DFT results

When a nitrogen-for-oxygen substitution neighboring a tantalum-for-zirconium substitution in baddeleyite (O₂Zr) (charge -1, spin 1/2, on the O site with 4 Zr at a mean 2.21 Å, about C1 symmetry, nucleus: Zr with 6 O at 2.07 to 2.32 Å and 1 N at 2.19 Å, 3.26 Å from the atom with the most spin) is calculated with PBEsol on HSE06 geometries (remark: hardly checked against measurements for such a metal; the isotropic part lacks core polarization), the ⁹¹Zr dipolar hyperfine term T (A∥ = a_iso + 2T) is 3.03 MHz.
We ran HSE on a nitrogen-for-oxygen substitution neighboring a tantalum-for-hafnium substitution in HfO₄Zr (Pc, #7) (polar orthorhombic phase, Hf and Zr in alternate (001) planes, charge -1, spin 1/2, on the O site with 2 Hf and 2 Zr at a mean 2.19 Å, about C1 symmetry, nucleus: Zr with 6 O at 2.07 to 2.28 Å and 1 N at 2.09 Å, 3.42 Å from the atom with the most spin) (remark: hardly checked against measurements for such a metal; the isotropic part lacks core polarization) and found that its ⁹¹Zr dipolar hyperfine term T (A∥ = a_iso + 2T) is 0.60 MHz.